Calculated properties

formula, space group, functional, electron effective mass [mₑ]
TaVMoWO₁₁, #160, PBE+D3(BJ), 0.82